{"formula": "Ga-Zn-O in the amorphous phase (Ga:Zn at. ratio 1:1)", "case": "O atom (bonded to 1 Ga and 2 Zn; 2.74 Å from the defect) at interstitial H (charge +1; as a hydroxyl; nearest metals Ga at 2.4 Å, Zn at 2.5 Å, Ga at 2.6 Å, Zn at 3.1 Å and Zn at 3.1 Å)", "xc": "LAK on r2SCAN geometries", "remark": "such values missed their lab check; a learned potential made the glass; includes a lasting rearrangement of the glass", "nuclear quadrupole coupling constant C_Q of ¹⁷O [MHz]": 4.24}
{"formula": "amorphous-phase InGaZnO₄", "case": "O atom (bonded to 1 In, 1 Ga and 2 Zn; to 1 Ga and 3 Zn without the defect; 2.51 Å from the defect) at interstitial H (charge -1; as H on metal; nearest metals Ga at 1.7 Å, Zn at 1.7 Å, Zn at 2.7 Å, Ga at 3.3 Å and Ga at 3.3 Å)", "xc": "HSE06 on r2SCAN geometries", "remark": "such values missed their lab check; a learned potential made the glass; usually not the lowest form at this charge; includes a lasting rearrangement of the glass", "nuclear quadrupole coupling constant C_Q of ¹⁷O [MHz]": -1.95}
{"formula": "amorphous Ga2O3", "case": "O atom (bonded to 3 Ga; 3.84 Å from the defect) at an O vacancy holding one H (charge +1; as H on metal; the missing O was bonded to 3 Ga; nearest metals Ga at 1.7 Å, Ga at 1.9 Å, Ga at 2.3 Å, Ga at 3.0 Å and Ga at 3.7 Å)", "xc": "LAK on r2SCAN geometries", "remark": "such values missed their lab check; a learned potential made the glass", "nuclear quadrupole coupling constant C_Q of ¹⁷O [MHz]": 5.20}
{"formula": "amorphous In2O3", "case": "O atom (bonded to 4 In; 3.06 Å from the defect) at an O vacancy holding two H (charge +2; as one H on metal and a hydroxyl; the missing O was bonded to 3 In; nearest metals In at 2.2 Å, In at 2.3 Å, In at 2.4 Å, In at 3.2 Å and In at 3.2 Å)", "xc": "HSE06 on r2SCAN geometries", "remark": "such values missed their lab check; a learned potential made the glass", "nuclear quadrupole coupling constant C_Q of ¹⁷O [MHz]": -0.63}
{"formula": "In-Zn-O in the amorphous phase (In:Zn at. ratio 2:1)", "case": "O atom (bonded to 3 In; 2.74 Å from the defect) at interstitial H (charge -1; as H on metal; nearest metals Zn at 1.6 Å, Zn at 1.8 Å, Zn at 2.9 Å, In at 2.9 Å and In at 3.1 Å)", "xc": "HSE06 on r2SCAN geometries", "remark": "such values missed their lab check; a learned potential made the glass; usually not the lowest form at this charge", "nuclear quadrupole coupling constant C_Q of ¹⁷O [MHz]": -2.93}
{"formula": "In-Ga-O in the amorphous phase (In:Ga at. ratio 1:5)", "case": "O atom (bonded to 1 In and 2 Ga; 3.08 Å from the defect) at an O vacancy (charge +2; the missing O was bonded to 4 Ga; nearest metals Ga at 2.1 Å, Ga at 2.3 Å, Ga at 2.4 Å, Ga at 2.7 Å and Ga at 3.1 Å)", "xc": "LAK on r2SCAN geometries", "remark": "such values missed their lab check; a learned potential made the glass; includes a lasting rearrangement of the glass", "nuclear quadrupole coupling constant C_Q of ¹⁷O [MHz]": 4.91}
{"formula": "non-crystalline In–Ga–Zn oxide with [In]:[Ga]:[Zn] = 1:4:1", "case": "O atom (bonded to 3 Ga; 2.22 Å from the defect) at an O vacancy holding two H (charge +2; as one H on metal and a hydroxyl; the missing O was bonded to 1 In, 1 Ga and 1 Zn; nearest metals Ga at 2.0 Å, In at 2.2 Å, Zn at 2.2 Å, Ga at 3.2 Å and Ga at 3.8 Å)", "xc": "LAK on r2SCAN geometries", "remark": "such values missed their lab check; a learned potential made the glass", "nuclear quadrupole coupling constant C_Q of ¹⁷O [MHz]": 4.24}
{"formula": "amorphous In-Ga-Zn oxide (In:Ga:Zn = 3:2:1)", "case": "O atom (bonded to 2 In and 1 Ga at 1.88 to 2.28 Å), defect-free, quenched sample 5", "xc": "LAK on r2SCAN geometries", "remark": "such values missed their lab check; a learned potential made the glass", "nuclear quadrupole coupling constant C_Q of ¹⁷O [MHz]": 4.89}
{"formula": "Ga-Zn-O in the amorphous phase (Ga:Zn at. ratio 2:1)", "case": "O atom (bonded to 4 Zn at 1.89 to 2.07 Å), defect-free, quenched sample 7", "xc": "r2SCAN with semicore states", "remark": "such values missed their lab check; a learned potential made the glass", "nuclear quadrupole coupling constant C_Q of ¹⁷O [MHz]": -3.56}
{"formula": "amorphous Ga-Zn oxide (Ga:Zn = 1:5)", "case": "O atom (bonded to 1 Ga and 2 Zn at 1.80 to 1.98 Å), defect-free, quenched sample 6", "xc": "r2SCAN with semicore states", "remark": "such values missed their lab check; a learned potential made the glass", "nuclear quadrupole coupling constant C_Q of ¹⁷O [MHz]": 4.33}
{"formula": "non-crystalline In–Ga–Zn oxide with [In]:[Ga]:[Zn] = 2:3:1", "case": "O atom (bonded to 1 In, 2 Ga and 1 Zn; 3.43 Å from the defect) at interstitial H (charge +1; as a hydroxyl; nearest metals Zn at 2.5 Å, Ga at 2.6 Å, In at 2.6 Å, In at 2.7 Å and In at 2.7 Å)", "xc": "HSE06 on r2SCAN geometries", "remark": "such values missed their lab check; a learned potential made the glass", "nuclear quadrupole coupling constant C_Q of ¹⁷O [MHz]": 2.72}
{"formula": "In-Ga-O in the amorphous phase (In:Ga at. ratio 2:1)", "case": "O atom (bonded to 3 In; 3.07 Å from the defect) at interstitial H (charge +1; as a hydroxyl; nearest metals In at 2.5 Å, In at 2.5 Å, In at 2.6 Å, In at 2.9 Å and Ga at 3.0 Å)", "xc": "HSE06 on r2SCAN geometries", "remark": "such values missed their lab check; a learned potential made the glass", "nuclear quadrupole coupling constant C_Q of ¹⁷O [MHz]": 2.83}